Calculated properties

Calculations on lithium in an interstitial position paired with lithium incorporated on the gallium sublattice (Li_i–Li_Ga) in wurtzite GaN (P6_3mc) (charge -1, atom: Li with 5 N at 1.90 to 2.38 Å, 1 Li at 1.92 Å and 4 Ga at 2.32 to 2.54 Å, part of the defect) with r²SCAN ΔSCF (remark: such values missed their lab check, which had only other elements) yield a Li 1s core-level shift with respect to Li_Ga in the -2 charge state of 2.67 eV, an initial-state component of the Li 1s XPS chemical shift, referenced to lithium substituting for gallium in the -2 charge state of 3.00 eV and a final-state relaxation contribution to the Li 1s BE shift (reference: Li on the Ga sublattice at charge -2) of -0.33 eV.

Calculations on lithium incorporated on the magnesium sublattice paired with aluminum incorporated on the magnesium sublattice (Li_Mg–Al_Mg) in MgO (Fm-3m) (charge 0, atom: Li with 6 O at 2.13 to 2.18 Å, part of the defect) with PBEsol ΔSCF on r²SCAN geometries (remark: such values missed their lab check, which had only other elements) yield a Li 1s core-level shift with respect to Li_Mg in the -1 charge state of 0.38 eV.

With HSE06 ΔSCF on r²SCAN geometries, we obtain for lithium in an interstitial position paired with sulfur incorporated on the oxygen sublattice (Li_i–S_O) in β-Ga2O3 (charge +1, on the O site with 3 Ga at 1.84 to 1.94 Å, atom: Li with 4 O at 1.77 to 2.18 Å and 3 Ga at 2.29 to 2.61 Å, part of the defect) (remark: such values missed their lab check, which had only other elements) a Li 1s core-level shift with respect to Li_Ga in the -2 charge state of 2.17 eV.

Calculations on Li on Al's site next to a vacancy of N in wurtzite AlN (P63mc) (charge -1, atom: Li with 3 N at 1.97 to 1.99 Å, part of the defect) with PBEsol ΔSCF on r²SCAN geometries (remark: such values missed their lab check, which had only other elements) yield a Li 1s core-level shift with respect to Li_Al in the -2 charge state of 0.94 eV.